indium gallium aluminum phosphide (InGaAlP3) [#156], -1.5% strain applied along the [1-100] axis / HSE06@PBE / theoretical band gap 1.72 eV
Ag5CuSn2 intermetallic [#25], +3% strain along the [100] axis, no transverse cell relaxation / PBE+D3(BJ) / density of states within about 0.2 eV of the Fermi level 0.291 states/eV per atom
Sn2GeS6, freestanding sheet / DFT-LDA / electron affinity 5.54 eV
zinc blende indium arsenide / PET-MAD-S 1.6 (machine-learned potential) / formation energy -0.38 eV per atom; vs lab value: formation enthalpy = -13.5 kcal/mol (298 K)
HfTaNb2N4 [C2/m] / PET-OMat-S (machine-learned potential) / bulk modulus 273 GPa
Cs6OI4 [#167] / DFT (PBE) / lowest optical phonon at the zone centre (negative if imaginary) 14.84 cm⁻¹
WRu3 [Pmmm] / DFT-LDA / density of states within about 0.2 eV of the Fermi level 0.931 states/eV per atom / mean Fermi velocity 4.267 10⁵ m/s / shear modulus (Hill average) 177.1 GPa / Young's modulus (Hill average) 456.8 GPa / Poisson's ratio (Hill average) 0.290 / longitudinal speed of sound in a polycrystal 6.386 km/s
H2TaNbO6 [R3] / HSE06@PBE / theoretical band gap 4.13 eV
MnWCoNi [Fmmm], +1.5% biaxial strain in the (001) plane / vdW-DF-cx / density of states at the Fermi level 1.284 states/eV per atom
ordered W0.5Mo0.5Se2, freestanding sheet, in the WMoS4 lattice / HSE06 hybrid DFT / theoretical band gap 1.94 eV
scandium aluminum indium nitride (Sc4AlInN6) [#12], +1% strain along the [010] axis, no transverse cell relaxation / DFT (PBEsol) / energy relative to the unstrained cell 1.273 meV/atom / uniaxial stress, positive in tension 3.986 GPa
ordered Cu3Sn0.5Si0.5 [#25], +2.4% strain applied along the [010] axis / DFT (PBEsol) / volume 12.8 Å³ per atom